Calculated properties

DFT-r2SCAN predicts that Nd2W2O9 (P21/c) has a W–O nearest-neighbor distance of 1.79 angstrom and a Nd–O nearest-neighbor distance of 2.36 angstrom.
DFT-r2SCAN gives NbMn4Sn (F-43m) a distance between nearest manganese atoms of 2.49 angstrom, a Mn–Sn nearest-neighbor distance of 2.92 angstrom and a Nb–Mn nearest-neighbor distance of 2.93 angstrom.
DFT-r2SCAN gives DyAsS (Pnma, orthorhombic) a distance between nearest arsenic atoms of 2.53 angstrom and a Dy–S nearest-neighbor distance of 2.79 angstrom.
r2SCAN+rVV10 predicts that YErNCl3 (C2/m, monoclinic) has an Er–N nearest-neighbor distance of 2.20 angstrom, an Y–N nearest-neighbor distance of 2.28 angstrom, an Er–Cl nearest-neighbor distance of 2.71 angstrom and an Y–Cl nearest-neighbor distance of 2.76 angstrom.
DFT-r2SCAN gives K3B12H12I (R-3m, rhombohedral) a B–H nearest-neighbor distance of 1.20 angstrom, a K–H nearest-neighbor distance of 2.94 angstrom and a H–I nearest-neighbor distance of 3.32 angstrom.
DFT-r2SCAN predicts that AlAu3Mg2La3 (Amm2, orthorhombic) has an Au–Al nearest-neighbor distance of 2.70 angstrom, a Mg–Au nearest-neighbor distance of 2.82 angstrom and a La–Au nearest-neighbor distance of 3.13 angstrom.
DFT-r2SCAN predicts that Ga2Cu4Sc3 (C2/m, monoclinic) has a Cu–Ga nearest-neighbor distance of 2.43 angstrom and a Sc–Cu nearest-neighbor distance of 2.75 angstrom.
r2SCAN+U predicts that VNbGaO6 (P4_2nm, tetragonal) has a V–O nearest-neighbor distance of 1.90 angstrom, a Nb–O nearest-neighbor distance of 1.93 angstrom and a Ga–O nearest-neighbor distance of 1.95 angstrom.
r2SCAN+U+rVV10 gives CrCs2Cl6 (P6_3mc, hexagonal) a Cr–Cl nearest-neighbor distance of 2.30 angstrom and a Cs–Cl nearest-neighbor distance of 3.55 angstrom.
DFT-r2SCAN gives ZrPu3Ca4N8 (R-3m, rhombohedral) a Zr–N nearest-neighbor distance of 2.30 angstrom, a Pu–N nearest-neighbor distance of 2.34 angstrom and a Ca–N nearest-neighbor distance of 2.53 angstrom.
r2SCAN+U predicts that RaMn2Cm2O7 (I4/mmm) has a Mn–O nearest-neighbor distance of 1.98 angstrom, a Cm–O nearest-neighbor distance of 2.25 angstrom and a Ra–O nearest-neighbor distance of 2.79 angstrom.
DFT-r2SCAN predicts that beta-ErH2 (Fm-3m) has an Er–H nearest-neighbor distance of 2.21 angstrom.
r2SCAN+rVV10 predicts that ReKRbBr6 (P-31c, trigonal) has a Re–Br nearest-neighbor distance of 2.52 angstrom, a K–Br nearest-neighbor distance of 3.29 angstrom and a Rb–Br nearest-neighbor distance of 3.40 angstrom.
DFT-r2SCAN gives CaLiGe (Pnma, orthorhombic) a Li–Ge nearest-neighbor distance of 2.63 angstrom and a Li–Ca nearest-neighbor distance of 3.11 angstrom.
r2SCAN+U predicts that Li3Cr2C2O14P2 (P1, triclinic) has a C–O nearest-neighbor distance of 1.22 angstrom, a P–O nearest-neighbor distance of 1.52 angstrom, a Cr–O nearest-neighbor distance of 1.87 angstrom and a Li–O nearest-neighbor distance of 1.88 angstrom.
DFT-r2SCAN predicts that SnInRh2 (I4/mmm, tetragonal) has a Rh–In nearest-neighbor distance of 2.80 angstrom and a Rh–Sn nearest-neighbor distance of 2.80 angstrom.
r2SCAN+rVV10 predicts that Sn4PTe2Se (P2/m, monoclinic) has a Sn–P nearest-neighbor distance of 2.86 angstrom, a Sn–Se nearest-neighbor distance of 2.95 angstrom and a Sn–Te nearest-neighbor distance of 3.08 angstrom.
DFT-r2SCAN gives MnNi9Sb2 (P4/mmm) a Mn–Ni nearest-neighbor distance of 2.51 angstrom, a distance between nearest nickel atoms of 2.51 angstrom and a Ni–Sb nearest-neighbor distance of 2.59 angstrom.
r2SCAN+U+rVV10 gives Cu2K3Br2Cl5 (I4/mmm, tetragonal) a Cu–Cl nearest-neighbor distance of 2.37 angstrom, a Cu–Br nearest-neighbor distance of 2.49 angstrom and a K–Cl nearest-neighbor distance of 3.19 angstrom.
DFT-r2SCAN predicts that Th2Ta2O9 (C2221) has a Ta–O nearest-neighbor distance of 1.91 angstrom and a Th–O nearest-neighbor distance of 2.22 angstrom.
r2SCAN+rVV10 gives SnInAg2Cl8 (P2/m, monoclinic) an In–Cl nearest-neighbor distance of 2.48 angstrom, a Sn–Cl nearest-neighbor distance of 2.56 angstrom and an Ag–Cl nearest-neighbor distance of 2.63 angstrom.
r2SCAN+rVV10 predicts that LiCaI3 (P21/m) has a Li–I nearest-neighbor distance of 2.72 angstrom and a Ca–I nearest-neighbor distance of 3.10 angstrom.
r2SCAN+U gives Rb2KCeF6 (P21/c) a Ce–F nearest-neighbor distance of 2.30 angstrom, a K–F nearest-neighbor distance of 2.60 angstrom and a Rb–F nearest-neighbor distance of 2.79 angstrom.
DFT-r2SCAN predicts that La2MgNbO6 (R-3) has a Nb–O nearest-neighbor distance of 2.04 angstrom, a Mg–O nearest-neighbor distance of 2.07 angstrom and a La–O nearest-neighbor distance of 2.40 angstrom.